The (010) surface of Te2SO7 (space group Pmn21) (ending in half a plane of O over S, 2 O, half a plane of O and 2 Te, from the bulk band edges) was studied in HSE06, where its electron affinity χ equals 4.27 eV.

The (011) surface of BiPS4 (space group Ibca) (ending in 2 S over BiS3, from the bulk band edges) was studied in HSE06, where its electron affinity χ equals 4.33 eV.

The (10-1) surface of NaPTeO5 (space group P-1) (ending in Na over O, from the bulk band edges) was studied in HSE06, where its electron affinity χ equals 0.45 eV.

Within HSE06, the (131) surface of SrCa5O6 (space group C2/m) (ending in SrCa5O6 over SrCa5O6, from the bulk band edges) is found to have an electron affinity χ of -0.32 eV.

ScRhZn4 (1 0 0) (space group No. 216) (top layer half a plane of Rh, then 2 Zn, from the bulk band edges) was studied in r2SCAN, where its electron affinity χ equals 3.83 eV.

The (110) surface of chalcopyrite CdSiAs2 (space group I-42d) (ending in As over CdSi, from the bulk band edges) was studied in r2SCAN, where its electron affinity χ equals 4.04 eV. Experimentally, CdSiAs2 (chalcopyrite, I-42d) has an electron affinity of 3.85 eV.

The (1 0 1) surface plane of zirconium monosulfide (ZrS) (space group No. 109) (top layer S, then Zr, from the bulk band edges) was studied in r2SCAN, where its electron affinity χ equals 3.87 eV.

Rb2NaCoF6 (1 1 0) (space group No. 71) (top layer F, then 2 Rb, from the bulk band edges) was studied in r2SCAN+U, where its electron affinity χ equals 4.02 eV.

HgCd3Se4 (1 0 0) (space group No. 215) (top layer Hg (out of HgCd), then 2 Se, from the bulk band edges) was studied in r2SCAN+rVV10, where its electron affinity χ equals 5.13 eV.

Within HSE06, CsCeF5 (0 1 0) (space group No. 14) (top layer 2 Cs, then 4 F, from the bulk band edges) is found to have an electron affinity χ of 3.51 eV.

Within HSE06, α-yttrium sulfide fluoride (0 0 1) (top layer S, then Y, from the bulk band edges) is found to have an electron affinity χ of 4.97 eV.

Within r2SCAN, Hf3GeO8 (0 0 1) (space group No. 121) (top layer 2 O, then 2 Hf, from the bulk band edges) is found to have an electron affinity χ of 2.93 eV.